1. Ga2SeS (R3m), ultrathin sheet, 3-layer: r2SCAN+D3(BJ) (remark: doubtful) conduction band minimum below the vacuum level 4.17 eV
2. Li4OBr2 (I4/mmm), (100) surface, 9.7 Å film: WC conduction band minimum below the vacuum level 1.80 eV
3. Mg2ZnO3, thin film exposing the (001) face, parent-cubic {100} orientation, with a thickness of about 13 Å: HLE17 conduction band minimum below the vacuum level 3.69 eV
4. CaLaAsSe(11-20) (R3m), 8.6 Å thick: HSE06 conduction band minimum below the vacuum level 2.74 eV
5. BaNiF4(010) (Cmc21), 7.2 Å thick: PBEsol conduction band minimum below the vacuum level 5.15 eV
6. Pb3SnSe2Te2(010) (Cm), 11.0 Å thick: HSE06 conduction band minimum below the vacuum level 3.81 eV
7. NaAuC2(110) (P4/mmm), 7.9 Å thick: r2SCAN+D3(BJ) conduction band minimum below the vacuum level 3.87 eV
8. In2Ga4Te5Se, ultrathin sheet: r2SCAN+D4 (remark: doubtful) conduction band minimum below the vacuum level 3.49 eV
9. In3Al2Sb5(100) (I-4m2), 9.0 Å thick: r²SCAN conduction band minimum below the vacuum level 3.86 eV
10. RhPCl2, arsenic-for-phosphorus substitution (As(P)) in a sheet, sublattice concentration 1/9: AM05 (remark: doubtful) conduction band minimum below the vacuum level 4.97 eV
11. InP(001) (P42/mnm), 10.4 Å thick: r²SCAN conduction band minimum below the vacuum level 4.25 eV; vs experiment: InP (cubic, F-43m): electron affinity = 4.38 eV
12. RbKCaH4 (I4mm), (100) surface, 4.4 Å film: HSE12s conduction band minimum below the vacuum level 0.68 eV
13. HgPtCl6 (C2/m), ultrathin sheet, 1-layer: r2SCAN+D3(BJ) conduction band minimum below the vacuum level 5.49 eV
14. ScAgSe2 (P212121), (001) surface, 6.5 Å film: HSE06 conduction band minimum below the vacuum level 3.93 eV
15. HgZnTe2(100) (Pmn21), 6.6 Å thick: HISS+SOC conduction band minimum below the vacuum level 3.57 eV
16. Ba2Ti3Se8 (C2/m), (110) surface, 19.8 Å film: r²SCAN conduction band minimum below the vacuum level 3.76 eV